First-principles data

1. Ti6CSb2 (Fm-3m): HSE06 (remark: doubtful: it includes the strain energy of another functional's geometry) formation energy -0.56 eV per atom
2. Mn2PtCu (F222): r2SCAN (remark: not the ground state) magnetic moment 2.11 μB per atom